First-principles data

| compound | space group | theory | remark | energy relative to the composition-weighted average of Cu2GeS2Te and Cu2SiS2Te in their Imm2 forms [meV atom⁻¹] |
|---|---|---|---|---|
| monoclinic Cu4SiGeS4Te2 | Cm | HSE | doubtful: it includes the strain energy of another functional's geometry | 0.352 |